HfSiO4 in I41/amd, interstitial H next to interstitial H, charge -2 / DFT (r2SCAN) (remark: such values missed their lab check) / initial-state O 1s binding-energy shift from the perfect crystal (mean over 2 atoms 1.9 Å from the defect's centre): -1.39 eV / initial-state O 1s binding-energy shift from the perfect crystal (mean over 2 atoms 2.5 Å from the defect's centre): -0.92 eV / initial-state O 1s binding-energy shift from the perfect crystal (mean over 2 atoms 2.6 Å from the defect's centre): -1.23 eV / initial-state O 1s binding-energy shift from the perfect crystal (mean over 2 atoms 3.1 Å from the defect's centre): -0.77 eV / initial-state O 1s binding-energy shift from the perfect crystal (mean over 2 atoms 3.2 Å from the defect's centre): -0.71 eV
the (21-33) twin boundary in hcp Hf / DFT-PBEsol (remark: not checked against measurements; may depend on the cell's size) / work of separation: 3.41 J/m²
the reaction CH3C(C)NCCHN* → CH3C(C)NC* + HCN* on Al/Co-terminated CoAl(110) / harmonic transition-state theory on rev-vdW-DF2 (remark: this method missed its lab check on barriers) / log10 of the forward rate constant in s⁻¹ (200 °C): 0.8 / log10 of the forward rate constant in s⁻¹ (300 °C): 3.0 / log10 of the forward rate constant in s⁻¹ (400 °C): 4.6
gaseous WMe4, name: tetramethyltungsten / ωB97M-V//ωB97X-D3(BJ) (remark: not checked against measurements) / vertical ionization energy: 6.89 eV / adiabatic ionization energy: 6.60 eV / adiabatic electron affinity: 0.14 eV / anion vertical detachment energy: 0.75 eV